Calculated properties

ramsdellite MnO₂ in Pnma | r2SCAN+U | average Bader volume per Mn atom 6.7 Å3 | average Bader volume per O atom 11.6 Å3
trigonal Ag1 Cs1 F6 Tc1 in P-31c | r²SCAN | average Bader volume per Cs atom 38.0 Å3 | average Bader volume per Ag atom 22.0 Å3 | average Bader volume per Tc atom 10.5 Å3 | average Bader volume per F atom 16.5 Å3
rhombohedral Ca1 La3 Ni8 in R3m | r²SCAN | average Bader volume per Ca atom 12.1 Å3 | average Bader volume per La atom 19.6 Å3 | average Bader volume per Ni atom 15.0 Å3
monoclinic Cr2 Li1 O12 P3 in Cc | r2SCAN+U | average Bader volume per Li atom 3.5 Å3 | average Bader volume per Cr atom 6.7 Å3 | average Bader volume per P atom 2.8 Å3 | average Bader volume per O atom 15.2 Å3